Simulation summary

beta-Si3N4 (space group P63/m), Hf on Si's site next to Mg on Si's site, in its lowest form at each charge by DD-r2SCAN (remark: not checked against measurements) -> lowest principal value of the elastic dipole (positive if it expands the crystal) (charge -2, Fermi level at the valence band top) 21.0 eV, middle principal value of the elastic dipole (positive if it expands the crystal) (charge -2, Fermi level at the valence band top) 37.2 eV, highest principal value of the elastic dipole (positive if it expands the crystal) (charge -2, Fermi level at the valence band top) 47.2 eV
α-cristobalite SiO2(101) with a single-silanol density of 4.9 nm⁻², band of the O-H stretch of OH bonded to Hf and Si (one mode per cell) at the reacting site after the step Hf-O-H* + Ti(OMe)4 → Hf-O-Ti(OMe)3* + MeOH (earlier: HfCl4 binds at O-H and loses Cl as HCl, then H2O replaces the grafted group's Cl with OH, releasing HCl (three times)), 1.6 nm² supercell by r2SCAN+rVV10 (remark: the product may have lower forms) -> mean length of the stretching bonds 0.969 Å, Cartesian force constant between the bond's two atoms (along the bond) 46.7 eV/Å²
AlN (aluminium nitride), zinc-zinc pair (Zn(Al)–Zn(Al)), charge state +1, total spin 3/2, point group approx. Cs by PBEsol on HSE06 geometries -> net spin on all the Al atoms 0.07 electrons, net spin on all the N atoms 2.69 electrons, net spin on all the Zn atoms 0.23 electrons
a-InGaZnO (In:Ga:Zn = 1:1:2), Ga atom (bonded to 4 O; 3.80 Å from the defect) at an O vacancy holding one H (charge -1; as H on metal; the missing O was bonded to 2 Ga and 1 Zn; nearest metals Ga at 1.5 Å, Ga at 1.7 Å, Zn at 2.1 Å, Zn at 3.2 Å and Zn at 3.4 Å) by HSE06 on r2SCAN geometries (remark: such values missed their lab check; a learned potential made the glass; metals trap two of the electrons, and in HSE06 such forms are almost never as stable as charge +1) -> quadrupole coupling C_Q of ⁷¹Ga -8.9 MHz
bare, unpassivated (-111) surface of the monoclinic polymorph of HfO2, N atom (bonded to 2 C and Ta; one of 3 alike) of intact adsorbed Ta(NMe2)5, areal coverage of 0.76 per square nanometer by r2SCAN+rVV10 (remark: partly dissociated, with a bond stretched by over 18%) -> shortest bond length N-C 1.43 Å, longest bond length N-C 1.46 Å, bond length N-Ta 2.02 Å, height above the adsorbate-free surface's top heavy atom 2.3 Å
amorphous In-Ga mixed oxide with a molar In-to-Ga ratio of 1:2, Ga atom (bonded to 5 O; 3.39 Å from the defect) at an O vacancy holding one H (charge -1; as H on metal; the missing O was bonded to 1 In and 3 Ga; nearest metals Ga at 1.4 Å, Ga at 2.0 Å, Ga at 2.3 Å, In at 3.1 Å and Ga at 3.3 Å) by r²SCAN (remark: such values missed their lab check; a learned potential made the glass; metals trap two of the electrons, and in HSE06 such forms are almost never as stable as charge +1) -> quadrupole coupling C_Q of ⁷¹Ga 17.6 MHz, field-gradient asymmetry η 0.34
GeSe in non-crystalline form, reaction Ge-Se + HF → Ge-F + H-Se of one molecule with one Ge-Se bond, single site selected for low E_TS, d(Ge–Se) = 2.37 Å, θ(Ge–Se–Ge) = 113°, attacked Ge bonded to 2 Se + 2 Ge, leaving Se to 2 Ge by r2SCAN on r2SCAN+rVV10 geometries (remark: not checked against measurements; a learned potential made the glass) -> energy of the molecule beside the bond before it reacts (relative to the free gas and the empty glass) -0.23 eV
Si self-diffusion along the Σ3 (112)[1-10] symmetric tilt grain boundary in diamond-cubic Si, defect charge 0 by PBEsol (remark: not checked against measurements; a filled level lies in the conduction band, so the defect's own charge may not be the cell's) -> activation energy including any defect formation (along [11-1]) 3.08 eV